optB88-vdW on rev-vdW-DF2 geometries gives an ordered monolayer of the alkyne C12H5F17 (R-C≡CH → RCC* + ½ H2, R = 1H,1H,2H,2H-perfluorodecyl) on pristine (111) facet of Cu (Γ = 2.6 molecules nm⁻², 1/cell) (remark: this kind of calculation missed its lab check; such changes were mostly too negative; noisy by about 0.05 eV) a change in work function on coating of -0.15 eV.
ωB97M-V//ωB97X-D3(BJ) predicts that gaseous Rh(PF3)3 (name: tris(trifluorophosphine)rhodium) (remark: not checked against measurements) has a vertical ionization energy of 8.29 eV, an adiabatic ionization energy of 7.32 eV, a vertical electron affinity of 2.23 eV, an adiabatic electron affinity of 3.15 eV and an anion vertical detachment energy of 4.12 eV.
r2SCAN+rVV10 predicts that a ferroelectric Pca2_1 Hf0.5Zr0.5O2(001) film sandwiched between Ti-terminated TiN(111) electrodes under short-circuit conditions (8 cation planes thick, ordered alloy, rock-salt TiN strained to fit the film, abrupt single-domain model, polarization counted from cubic fluorite, with 1/6 O added for each outermost cation at its top interface) (remark: not checked against measurements; sensitive to spin; such voltages were far off in lab checks, mostly with the wrong sign) has a built-in voltage (top electron barrier minus bottom, at zero displacement field) of 0.13 V.
ωB97M-V without VV10//ωB97X-D3(BJ) predicts that gaseous Ni(CO)3(SMe2) (name: tricarbonyl(dimethyl sulfide)nickel) has a dipole moment of 3.82 D.
r2SCAN on r2SCAN+rVV10 geometries gives a C atom (in a molecule with no bond to the surface; bonded to 3 H and C; one of 3 alike) of intact adsorbed (2,4-dimethylpentadienyl)(ethylcyclopentadienyl)ruthenium on α-cristobalite SiO2(101) with 4.9 single silanols per nm² (coverage 0.61 per nm²) a Bader charge of C (ground state) of 0.04 e, a Bader charge of C (with the core hole, counting its charge) of -1.10 e, an adsorbate's gain of Bader electrons with the core hole (which overstates the charge transfer) of 0.05 and a range of the initial-state C 1s shifts over the like atoms (highest less lowest) of 0.39 eV.
DFT (r2SCAN) predicts that HfO2:Ca (Pca2₁, 3.12% cation-site substitution, 1.56% of O sites vacant for charge balance) (εxx = εyy = -3% referred to the polar phase's (111) plane, this phase's own lowest-energy orientation, one SQS realization, Hf31CaO63) (remark: not checked against measurements) has an energy relative to the polar Pca21 film of -0.5 meV per formula unit.
r2SCAN+rVV10 predicts that one Ar atom on free-standing monolayer h-BN with a four-atom hole (one N and its three neighbours) whose 6 rim atoms each carry one H (remark: r2SCAN+rVV10 missed its lab check on the few such cases measured) has an energy relative to the free gas (at the transition state for passing through) of 1.68 eV, an adsorption energy (in its physisorption well, negative if bound) of -0.128 eV and a barrier to pass through the sheet from its physisorption well of 1.81 eV.
B2GP-PLYP-D3(BJ)//ωB97X-D3(BJ) predicts that the gas-phase dissociative ionization e⁻ + ZrEt → Zr⁺ + C2H5 + 2 e⁻ (remark: not checked against measurements; a ground state's spin is unsure; an atom's spin-orbit lowering may be too small) has a thermochemical threshold energy at 0 K of 8.82 eV.
DFT-LDA gives Pca2₁ HfO2 with Ce on 12.5% of the cation sites, clustered on neighbouring sites (relaxed lattice, Hf28Ce4O64 simulation cell) (remark: not checked against measurements) a mean optical permittivity of 5.51.
CCSD(T)//ωB97X-D3(BJ) predicts that the GeF2(OH) + F⁻ channel of DEA to gaseous GeF3(OH) (remark: not checked against measurements) has a thermochemical threshold energy at 0 K of 2.15 eV.
HSE06 on r2SCAN geometries predicts that an O atom (bonded to 1 In and 2 Zn; 3.50 Å from the defect) at interstitial H (charge -1; as H on metal; nearest metals Zn at 1.7 Å, In at 1.8 Å, In at 3.1 Å, Zn at 3.1 Å and In at 3.3 Å) in amorphous In-Zn oxide (In:Zn = 1:1) (remark: such values missed their lab check; a learned potential made the glass; usually not the lowest form at this charge; includes a lasting rearrangement of the glass) has a quadrupole coupling C_Q of ¹⁷O of 4.52 MHz.
harmonic transition-state theory on RPBE//rev-vdW-DF2 predicts that CCO* → C2* + O* on Mo(110) with 10.7 × 10¹⁴ O atoms/cm² present beforehand (supercell area of 1.12 nm²) (remark: the layer has a lower arrangement that the search missed; the barrier may be too high, as the path starts above the reactants' lowest state; the layer rearranges into a higher form than its reference, and a lower one may exist) has a log10 of the forward rate constant in s⁻¹ (200 °C) of -18.8, a log10 of the forward rate constant in s⁻¹ (300 °C) of -13.6 and a log10 of the forward rate constant in s⁻¹ (400 °C) of -9.8.